Calculated properties

| Formula | Symmetry | Method | Result | experiment |
|---|---|---|---|---|
| LaKSe4 | P4/nbm | HSE06 | theoretical direct gap Eg^dir 2.24 eV; theoretical energy gap including spin-orbit interaction 1.57 eV | - |
| CuNa3O2 | Ibam | r2SCAN | theoretical direct gap Eg^dir 1.67 eV | - |
| BaCN2 | R-3m | HSE06 | theoretical direct gap Eg^dir 5.06 eV; theoretical energy gap including spin-orbit interaction 3.98 eV; crystallographic density Dx 3.60 g/cm³; energy relative to competing phases -476 meV atom⁻¹ | BaCN2 (orthorhombic, Pn21a or Pnma): density = 3.11 g/cm³ (single crystal, X-ray density, X-ray diffraction) |
| ZnLaCsTe3 | Cmcm | HSE06 | theoretical direct gap Eg^dir 2.29 eV; theoretical energy gap including spin-orbit interaction 2.03 eV | band gap = 2.12 eV (orthorhombic, approximate) |
| PbIn2O5 | Cmcm | HSE06 | theoretical direct gap Eg^dir 1.86 eV; theoretical energy gap including spin-orbit interaction 1.70 eV; crystallographic density Dx 7.26 g/cm³; energy relative to competing phases 31 meV atom⁻¹ | - |
| lithium chromate(V) | Pmn21 | r2SCAN+U | theoretical direct gap Eg^dir 0.69 eV | - |
| magnesium orthotitanate | I4/mmm | HSE06 | theoretical direct gap Eg^dir 3.56 eV | - |
| GaLaTe2 | P21/m | HSE06 | theoretical direct gap Eg^dir 1.57 eV; theoretical energy gap including spin-orbit interaction 1.44 eV | - |